- Mg4AuCu2Ga (C2/m): DFT (LDA) calculated band gap 0.0 eV
- CaCoPdGe$_{2}$ (No. 119): PET-OMat-S (machine-learned potential) elastic constant C44 43.04 GPa, Poisson's ratio (Hill average) 0.315, longitudinal speed of sound in a polycrystal 4.472 km/s, transverse speed of sound in a polycrystal 2.325 km/s, elastic Debye temperature 295.9 K
- WPt$_{6}$Zn (No. 123), V$_{\mathrm{W}}$ (q = 0), 32-atom cell, from the pure elements: r2SCAN+SOC (remark: doubtful: it includes the strain energy of another functional's geometry) formation energy 0.8 eV
- Na2AlScTeSe3 (C2/m): DFT-PBEsol hole mass (harmonic mean over directions) 0.318 m_e, energy of mixing from Na2AlScTe4 and Na2AlScSe4 in the P2/m structure 24.99 meV/atom
- Sc2IrBiO8 (Cmmm), neutral F interstitial, 24-atom cell: r2SCANh (remark: not the ground state) calculated gap between filled and empty levels 0.000 eV, net spin moment of the cell 3 μB, largest spin moment on one atom 0.906 μB
- MnFe$_{2}$Ni$_{3}$ (No. 12), (100) face, 7.4 Å film: DFT (r2SCAN) work function 4.1 eV
- SrZnOTe (No. 36), (100) face, 10.6 Å film: hybrid DFT (HSE06) surface energy 0.5 J/m2
- palladium(II) selenide (PdSe), (11$\bar{2}$0)-oriented slab, about 11 Å thick: rev-vdW-DF2 density of states within about 0.2 eV of the Fermi level 0.472 states/eV per atom
- ZrSnS$_{2}$Se$_{2}$ (No. 156), Sb$_{\mathrm{S}}$ (next to 3 Zr), 1 in 8: r2SCAN+D3(BJ) calculated gap between filled and empty levels 0.000 eV
- yttrium bromide (YBr$_{3}$) (No. 148), ultrathin sheet, 2 layers: HSE06+D3(BJ) ionization potential 8.3 eV
- lithium cadmium borate (LiCdBO$_{3}$) (No. 174), Sb$_{\mathrm{Cd}}$, 1 in 6: DFT (r2SCAN) calculated widest gap near the Fermi level 1.927 eV, calculated gap between filled and empty levels 0.000 eV
- ordered Sn$_{0.5}$Ge$_{1.5}$O$_{3}$ (No. 146): r2SCANh onset of strong absorption (10 per μm) 4.314 eV, reflectance at 589 nm 12.05 %, refractive index at 589 nm 2.063, extinction coefficient at 589 nm 0.000, refractive index at 193 nm 2.005, extinction coefficient at 193 nm 0.883
- Ti$_{3}$NbGe$_{8}$ (No. 21), Hf$_{\mathrm{Nb}}$, 1 in 4: DFT (r2SCAN) lattice constant a 8.655 Å, lattice constant b 8.787 Å, lattice constant c 5.046 Å, mean distance from the doped site to its 10 nearest neighbours 2.824 Å, change in volume per atom 0.559 %
- Nb$_{5}$Pd$_{2}$ (No. 139), (100) face, 6.6 Å film: hybrid DFT (HSE06) (remark: doubtful: it includes the strain energy of another functional's geometry) surface energy 2.6 J/m2
- Y2RhNi3Ga4 (C222), Fe substituting for Ni (4-fold site), 1 in 9: DFT (LDA) density of states within about 0.4 eV of the Fermi level 0.667 states/eV per atom, spin polarisation near the Fermi level -9.19 %, net spin moment of the cell 2.146 μB, largest spin moment on one atom 2.233 μB
- SrY2S3 (P-3m1): SevenNet-l3i5 (machine-learned potential) lowest optical phonon at the zone centre (negative if imaginary) 91.65 cm⁻¹
- ordered Cd$_{0.5}$Hg$_{0.5}$S$_{0.5}$Se$_{0.5}$ (No. 8), Cd$_{\mathrm{Hg}}$ (q = 0) (next to 3 S and 1 Se), 32-atom cell, from the pure elements: PET-OMAD-S (machine-learned potential) formation energy -0.8 eV
- RuCuAl$_{3}$ (No. 107), (110) face, 4.4 Å film: DFT (r2SCAN) surface energy 1.5 J/m2
- LiFeTi$_{2}$O$_{6}$ (No. 146): MS2 (remark: not the ground state) largest spin moment on one atom 4.059 μB
- Hf$_{4}$TaSe$_{10}$ (No. 2): r2SCAN+D3(BJ) lattice constant a 3.690 Å, lattice constant b 8.915 Å, lattice constant c 11.60 Å
- ordered Ga$_{0.5}$Al$_{0.5}$P$_{0.25}$As$_{0.75}$ (No. 42), V$_{\mathrm{Al}}$ (q = 0), 40-atom cell, from the pure elements: hybrid DFT (HSE06) (remark: doubtful: it includes the strain energy of another functional's geometry) formation energy 5.3 eV
- AuAg4In (C2/m), (100) surface, 8.7 Å film: hybrid DFT (HSE06) calculated band gap 0.0 eV
- CrCu$_{8}$ (No. 139): DFT (r2SCAN) density of states within about 0.2 eV of the Fermi level 0.326 states/eV per atom, spin polarisation near the Fermi level -7.07 %, largest spin moment on one atom 3.553 μB
- ordered In$_{0.75}$Ga$_{0.25}$Se$_{0.75}$S$_{0.25}$, ultrathin sheet: hybrid DFT (HSE06) calculated widest gap near the Fermi level 2.346 eV, calculated gap between filled and empty levels 2.346 eV